{"compound": "ZrNiAl-type LaPdSn", "method": "PBEsol + SOC", "ħω_ph at 50% of cumulative ρ(77 K) [meV]": 11}
{"compound": "perovskite SmMnO3", "method": "r2SCAN+U", "average on-site force constant of Sm [N/m]": 213, "average on-site force constant of Mn [N/m]": 325, "average on-site force constant of O [N/m]": 171}
{"compound": "ErAgS2", "space_group": "I4_1md", "method": "DFT-r2SCAN", "optical dielectric constant": 6.88, "refractive index (RI)": 2.62, "double refraction": 0.128, "sub-bandgap reflectance": 0.201, "electronic contribution to the polarizability [Å³ per formula unit]": 13.6, "largest ωLO among the polar modes [cm⁻¹]": 325}
{"compound": "CrB-type HfAl", "method": "DFT-r2SCAN", "unscreened plasma energy ħω_pl [eV]": 4.8, "Fermi velocity vF (rms) [×10⁶ m/s]": 0.57, "density of states at the Fermi level for both spins [per eV per atom]": 0.51, "EPC constant λ": 0.43, "λtr": 0.51, "λtr-weighted median phonon energy [meV]": 12}